First-principles data

r2SCAN with semicore states predicts that a Ga atom (bonded to 4 O at 1.84 to 1.88 Å) in amorphous InGaZnO4 (defect-free, quenched sample 6) (remark: such values missed their lab check; a learned potential made the glass) has a gallium-71 quadrupolar coupling C_Q of 18.2 MHz.